Calculated properties

r²SCAN run on Na2GeIrO6 in P21/c finished: bulk modulus = 170 GPa
r²SCAN run on Li4Ca18Ni5Pd9N9 in Pmmm finished: bulk modulus = 71 GPa
r²SCAN run on Cr2FeP3 in Pnma finished: bulk modulus = 113 GPa
r2SCAN+rVV10 run on CuIn5S8 in F-43m finished: bulk modulus = 80 GPa
r2SCAN+rVV10 run on Mn4HTe2Br3 in P21 finished: bulk modulus = 17 GPa
r²SCAN run on Co12Pt4N3 in I4/mmm finished: bulk modulus = 236 GPa
r²SCAN run on Hf4O5H6 in P21/m finished: bulk modulus = 202 GPa
r2SCAN+rVV10 run on ZnInPTe in Pmn21 finished: bulk modulus = 60 GPa
GGA-PBEsol run on Ti2TaC2 in P-3m1 finished: bulk modulus = 190 GPa
r2SCAN+rVV10 run on CrTeBr in I41md finished: bulk modulus = 34 GPa
r2SCAN+rVV10 run on Ba4Sb2Te in I-42d finished: bulk modulus = 31 GPa
r²SCAN run on Cu2MgSiTeSe3 in Cm finished: bulk modulus = 62 GPa
r²SCAN run on ScTi4Co3Pd12 in P4mm finished: bulk modulus = 185 GPa
r2SCAN+U run on LuTiO3 in Pnma finished: bulk modulus = 189 GPa
r²SCAN run on Ta2MnB2 in P4/mbm finished: bulk modulus = 257 GPa
r²SCAN run on Sc2Ti3N6 in C2/m finished: bulk modulus = 211 GPa
r2SCAN+rVV10 run on K2NiN2H2 in C2/m finished: bulk modulus = 26 GPa
r²SCAN run on Ba2V5Sb5 in I4/m finished: bulk modulus = 39 GPa
r²SCAN run on ScFeGeTe in P3m1 finished: bulk modulus = 61 GPa
r²SCAN run on SrMg2Pt in Cmcm finished: bulk modulus = 44 GPa
r2SCAN+rVV10 run on SrSn6 in R-3m finished: bulk modulus = 42 GPa
r2SCAN+U run on NiFe2O4 in C2/m finished: bulk modulus = 192 GPa [expt.: NiFe2O4 (Fd-3m): bulk modulus 198.2 GPa]
r²SCAN run on FeTiN in P4/nmm finished: bulk modulus = 220 GPa
r2SCAN+U run on Cu3FeGaRh3O9 in P3m1 finished: bulk modulus = 188 GPa